Calculated properties

InGaZnO₄ (amorphous, quench rate = 3 K/ps), O atom (bonded to 1 In, 1 Ga and 1 Zn; 2.54 Å from the defect) at interstitial H (charge -1; as H on metal; nearest metals Zn at 1.7 Å, In at 1.8 Å, In at 2.8 Å, Ga at 3.3 Å and Zn at 3.5 Å)
functional: r2SCAN
remark: such values missed their lab check; a learned potential made the glass; usually not the lowest form at this charge
¹⁷O quadrupole coupling C_Q (eQV_zz/h): 5.55 MHz
asymmetry parameter of the nuclear quadrupole interaction: 0.30

amorphous In-Ga-Zn oxide (In:Ga:Zn = 3:1:2), O atom (bonded to 1 In, 1 Ga and 1 Zn; to 1 In and 3 Zn without the defect; 3.36 Å from the defect) at interstitial H (charge +1; as a hydroxyl; nearest metals Zn at 2.4 Å, In at 2.5 Å, Ga at 2.6 Å, Ga at 2.9 Å and In at 2.9 Å)
functional: HSE06 on r2SCAN geometries
remark: such values missed their lab check; a learned potential made the glass; includes a lasting rearrangement of the glass
¹⁷O quadrupole coupling C_Q (eQV_zz/h): -4.31 MHz

amorphous In-Ga-Zn-O (In:Ga:Zn = 1:1:2), O atom (bonded to 2 Ga and 1 Zn at 1.84 to 1.92 Å), non-defective cell, melt-quench realization 2
functional: HSE06 on r2SCAN geometries
remark: such values missed their lab check; a learned potential made the glass
¹⁷O quadrupole coupling C_Q (eQV_zz/h): 3.86 MHz

amorphous In-Ga-Zn oxide (In:Ga:Zn = 3:1:1), O atom (bonded to 3 In and 1 Ga at 1.95 to 2.25 Å), defect-free, quenched sample 4
functional: r2SCAN with semicore states
remark: such values missed their lab check; a learned potential made the glass
¹⁷O quadrupole coupling C_Q (eQV_zz/h): 2.52 MHz

amorphous In-Ga-Zn-O (In:Ga:Zn = 2:1:1), O atom (bonded to 1 In and 2 Ga; 2.78 Å from the defect) at an O vacancy holding two H (charge 0; as two H on metals; the missing O was bonded to 1 In, 1 Ga and 2 Zn; nearest metals In at 1.9 Å, Ga at 2.0 Å, Zn at 2.1 Å, Zn at 2.2 Å and Zn at 3.6 Å)
functional: HSE06 on r2SCAN geometries
remark: such values missed their lab check; a learned potential made the glass
¹⁷O quadrupole coupling C_Q (eQV_zz/h): 5.07 MHz

amorphous In-Ga-Zn-O (In:Ga:Zn = 1:1:4), O atom (bonded to 1 Ga and 2 Zn; 3.25 Å from the defect) at an O vacancy (charge 0; the missing O was bonded to 1 Ga and 2 Zn; nearest metals Zn at 1.5 Å, Ga at 1.6 Å, Zn at 1.8 Å, Zn at 3.4 Å and In at 3.6 Å)
functional: r2SCAN
remark: such values missed their lab check; a learned potential made the glass
¹⁷O quadrupole coupling C_Q (eQV_zz/h): 5.43 MHz
asymmetry parameter of the nuclear quadrupole interaction: 0.61

amorphous In-Ga-Zn-O (In:Ga:Zn = 1:3:2), O atom (bonded to 2 In and 2 Zn at 1.95 to 2.14 Å), non-defective cell, melt-quench realization 2
functional: r2SCAN with semicore states
remark: such values missed their lab check; a learned potential made the glass
¹⁷O quadrupole coupling C_Q (eQV_zz/h): -2.22 MHz

Ga-Zn-O in the amorphous phase (Ga:Zn at. ratio 5:1), O atom (bonded to 3 Ga at 1.86 to 1.90 Å) (the 2nd highest in coupling of 3 such), non-defective cell, melt-quench realization 2
functional: LAK on r2SCAN geometries
remark: such values missed their lab check; a learned potential made the glass
¹⁷O quadrupole coupling C_Q (eQV_zz/h): 4.90 MHz

amorphous In-Ga-Zn oxide (In:Ga:Zn = 2:2:1), O atom (bonded to 1 In, 1 Ga and 1 Zn; 3.97 Å from the defect) at interstitial H (charge -1; as H on metal; nearest metals In at 2.0 Å, Ga at 2.1 Å, In at 2.2 Å, Ga at 2.6 Å and Ga at 3.0 Å)
functional: LAK on r2SCAN geometries
remark: such values missed their lab check; a learned potential made the glass; usually not the lowest form at this charge
¹⁷O quadrupole coupling C_Q (eQV_zz/h): 4.48 MHz

amorphous In-Ga-Zn-O (In:Ga:Zn = 4:1:1), O atom (bonded to 4 In; 2.82 Å from the defect) at an O vacancy (charge +2; the missing O was bonded to 3 In and 1 Ga; nearest metals In at 2.2 Å, Ga at 2.2 Å, In at 2.4 Å, In at 2.7 Å and Zn at 3.0 Å)
functional: r2SCAN
remark: such values missed their lab check; a learned potential made the glass; includes a lasting rearrangement of the glass
¹⁷O quadrupole coupling C_Q (eQV_zz/h): 3.91 MHz
asymmetry parameter of the nuclear quadrupole interaction: 0.33

Ga-Zn-O in the amorphous phase (Ga:Zn at. ratio 1:2), O atom (neighbours Ga at 1.93 Å (which has 4 O), Ga at 1.97 Å (4 O), Zn at 2.05 Å (4 O), Ga at 2.08 Å (4 O); 2.69 Å from the defect) at an O vacancy (charge +2; the missing O was bonded to 2 Ga and 2 Zn; nearest metals Ga at 2.1 Å, Zn at 2.4 Å, Zn at 2.8 Å, Ga at 3.0 Å and Zn at 3.4 Å)
functional: r2SCAN
remark: such values missed their lab check; a learned potential made the glass; includes a lasting rearrangement of the glass
¹⁷O quadrupole coupling C_Q (eQV_zz/h): -2.41 MHz
asymmetry parameter of the nuclear quadrupole interaction: 0.64

amorphous form of Ga₂O₃, O atom (bonded to 3 Ga; 2.99 Å from the defect) at interstitial H (charge +1; as a hydroxyl; nearest metals Ga at 2.4 Å, Ga at 2.5 Å, Ga at 2.7 Å, Ga at 3.1 Å and Ga at 3.3 Å)
functional: LAK on r2SCAN geometries
remark: such values missed their lab check; a learned potential made the glass; includes a lasting rearrangement of the glass
¹⁷O quadrupole coupling C_Q (eQV_zz/h): 5.53 MHz